Simulation summary

an As dangling bond (backed by one As, one Ga and one In) with added F near the interface of Al2O3 on As-terminated In0.5Ga0.5As(001) (d = 0.9 Å into In₀.₅Ga₀.₅As, interface 1: upper As-term. In₀.₅Ga₀.₅As(001)/Al₂O₃) was studied in TASK (remark: one site in one model; shallow levels aren't counted; a lower structure may be missing; the passivant doesn't stay bonded at the defect; the defect moves or rebonds away from this site), where its stable charge state at the VBM of In₀.₅Ga₀.₅As equals -1 e and its most stable defect charge when the Fermi energy is at the bottom of the In₀.₅Ga₀.₅As conduction band equals -2 e.